compound & symmetry & system & method & result & observed \\
\hline
bixbyite ytterbium oxide & - & - & DFT (r2SCAN) & formation energy -3.47 eV/atom & formation enthalpy = -1815 kJ/mol (298 K) \\
calcite-type gallium borate & - & - & hybrid DFT (HSE06) & complexity factor of the electrons in HSE06 1.2; electron mass in HSE06, in the lightest direction 0.45 mₑ; electron mass in HSE06, in the heaviest direction 1.58 mₑ; least vertical distance from the electrons' band to the next, near its edge, in HSE06 2.14 eV; assured complexity factor of the electrons in HSE06 1.2; assured density-of-states mass of the electrons in HSE06 0.67 mₑ & - \\
Bi4Sb2S9 & P21/m, No. 11 & - & r2SCAN+rVV10 & bulk modulus 35 GPa & - \\
Na2B2Se7 & C2/c, No. 15 & (31-3) surface plane & DFT (r2SCAN) & surface energy 0.17 J/m2 & - \\
BaZrTeO6 & P-31c, No. 163 & - & DFT (r2SCAN) & energy of the cheapest swap of two unlike atoms 0.38 eV & - \\
RhCu2 & P-3m1, No. 164 & - & DFT (r2SCAN) & formation energy 0.03 eV/atom & - \\
MnSc2Se4 & Fd-3m & - & r2SCAN, by a search for non-collinear orders & net moment with spins free to turn 0.00 μB per formula unit & - \\
Bi24PdTe23Se24 & P1, No. 1 & (10-1) surface plane & r2SCAN+rVV10 & surface energy 0.36 J/m2 & - \\